* transition state of the gas-phase reaction Mo(MeCp)(CO)(NO) + C6H5OH → MoH(OC6H5)(MeCp)(CO)(NO), singlet path; second reactant: a molecular model of a phenolic hydroxyl; surface modeled: an oxidised carbon mask, or a resist: ωB97X-D3(BJ) interatomic distance R(H-O) of the cleaving bond 1.36 Å, Mayer bond order of the scissile hydrogen–oxygen bond 0.28, length of the forming Mo–H bond 1.76 Å, Mayer bond order of the developing molybdenum–hydrogen bond 0.42, length of the forming Mo–O bond 2.14 Å, Mayer bond order of the developing molybdenum–oxygen bond 0.44